DFT results

RuWNbC [P-6m2, hexagonal]; PBEsol; density of states within about 0.2 eV of the Fermi level 0.547 states/eV per atom; shear modulus (Hill average) 124.2 GPa; Young's modulus (Hill average) 326.2 GPa; elastic constant C11 488.3 GPa; elastic constant C12 174.3 GPa; elastic constant C13 192.2 GPa
VTiGe [I4/mmm, tetragonal], uniaxial [100] strain of +0.5%; r²SCAN; density of states within about 0.2 eV of the Fermi level 0.520 states/eV per atom; energy relative to the unstrained cell 0.043 meV/atom; uniaxial stress, positive in tension 0.194 GPa
TaHfRu6 [P4/mmm]; r²SCAN; density of states within about 0.2 eV of the Fermi level 1.141 states/eV per atom
NiPt3 [Pm-3m], on the lattice of TaPt3; r²SCAN+rVV10; density of states within about 0.2 eV of the Fermi level 1.384 states/eV per atom; mean Fermi velocity 3.018 10⁵ m/s; largest spin moment on one atom 1.104 μB
SnGeAs2 [I-42d]; r²SCAN (remark: doubtful: it relaxed to a cell whose proportions differ from the given one's by over 8%); density of states within about 0.2 eV of the Fermi level 0.264 states/eV per atom; elastic constant C11 90.36 GPa; elastic constant C12 51.00 GPa; elastic constant C13 34.62 GPa; elastic constant C33 29.79 GPa; elastic constant C44 17.91 GPa
ZnAuRhZr [I-4m2, tetragonal]; TM (remark: doubtful: the average over energy may be far from the value at the Fermi level itself, and can even change the other way); density of states within about 0.2 eV of the Fermi level 0.617 states/eV per atom
SnGaAu2Sr [I-4m2, tetragonal]; PBEsol; density of states within about 0.2 eV of the Fermi level 0.439 states/eV per atom; shear modulus (Hill average) 20.29 GPa; Young's modulus (Hill average) 55.70 GPa; elastic constant C11 91.94 GPa; elastic constant C12 52.18 GPa; elastic constant C13 69.08 GPa
ZrYAs2 [R-3m, rhombohedral], with the lattice vectors of YZrP2; HSE06; density of states within about 0.2 eV of the Fermi level 0.335 states/eV per atom; mean Fermi velocity 7.244 10⁵ m/s
Heusler GaMnCo2, uniaxial [111] strain of +3%; LAK; density of states within about 0.2 eV of the Fermi level 0.934 states/eV per atom; mean Fermi velocity 2.801 10⁵ m/s; spin polarisation near the Fermi level -52.73 %; largest spin moment on one atom 3.200 μB [measured: unstrained GaMnCo2 (L21, Fm-3m): ordered moment = 3 μB (for Mn)]
Nb4C2SeSTe2 [Cm, monoclinic], (100) plane strained biaxially by +0.5%; rVV10; density of states within about 0.2 eV of the Fermi level 0.199 states/eV per atom; energy relative to the unstrained cell 0.708 meV/atom; mean in-plane stress, positive in tension 1.234 GPa
TaMoC2 [P3m1, trigonal]; r²SCAN; density of states within about 0.2 eV of the Fermi level 0.422 states/eV per atom
NiAuSn [I4/mmm], +1.5% uniaxial strain along [100]; LDA (VWN); density of states within about 0.2 eV of the Fermi level 0.675 states/eV per atom
Bi2Pt2Pd [R-3m, rhombohedral], (0001) plane strained biaxially by -1%; HSE06; density of states within about 0.2 eV of the Fermi level 0.336 states/eV per atom; energy relative to the unstrained cell 2.139 meV/atom; mean in-plane stress, positive in tension -1.713 GPa
AgRh2La2 [P2/m, monoclinic], (001) plane strained biaxially by +2.4%; r²SCAN+SOC; density of states within about 0.2 eV of the Fermi level 0.587 states/eV per atom
Mg2NbPd3 [P4/mmm], -1% biaxial strain in the (100) plane; vdW-DF; density of states within about 0.2 eV of the Fermi level 0.442 states/eV per atom; energy relative to the unstrained cell 2.064 meV/atom; mean in-plane stress, positive in tension -1.987 GPa
La2PtNiZn4 [Amm2], on the lattice of La2PtAuZn4; r²SCAN+SOC; density of states within about 0.2 eV of the Fermi level 0.518 states/eV per atom
InNi3Zn2 [R-3m, rhombohedral]; r²SCAN; density of states within about 0.2 eV of the Fermi level 0.850 states/eV per atom; Drude plasma energy (mean over directions) 4.150 eV; Drude plasma energy (in the basal plane) 3.625 eV; Drude plasma energy (along c) 5.039 eV; resistivity times mean free path, ρλ (mean over directions) 10.90 10⁻¹⁶ Ω m²; resistivity times mean free path, ρλ (in the basal plane) 14.07 10⁻¹⁶ Ω m²
Lu3MgO [Pm-3m, cubic], (111) plane strained biaxially by +3%; SCAN+rVV10; density of states within about 0.2 eV of the Fermi level 0.527 states/eV per atom; energy relative to the unstrained cell 17.73 meV/atom; mean in-plane stress, positive in tension 4.811 GPa
Zr2SSeTe2 [P3m1, trigonal], uniaxial [11-20] strain of +0.5%; vdW-DF-cx; density of states within about 0.2 eV of the Fermi level 0.217 states/eV per atom
WHfSe4 [C2/m, monoclinic]; LDA; density of states within about 0.2 eV of the Fermi level 0.560 states/eV per atom
TiZrSi [I4/mmm, tetragonal]; PBEsol; density of states within about 0.2 eV of the Fermi level 0.874 states/eV per atom; shear modulus (Hill average) 69.80 GPa; Young's modulus (Hill average) 179.8 GPa; elastic constant C11 187.8 GPa; elastic constant C12 141.8 GPa; elastic constant C13 78.28 GPa
Sn2Cu2Ni3Co [Fmmm, orthorhombic], P = 3 GPa; AM05; density of states within about 0.2 eV of the Fermi level 0.441 states/eV per atom
Hf2Ta3N4 [P-3m1], on the lattice of Hf2Zr3N4; r²SCAN+SOC; density of states within about 0.2 eV of the Fermi level 0.353 states/eV per atom
PtRh2Cu [I4/mmm, tetragonal]; PBEsol (remark: doubtful: the average over energy may be far from the value at the Fermi level itself, and can even change the other way); density of states within about 0.2 eV of the Fermi level 1.018 states/eV per atom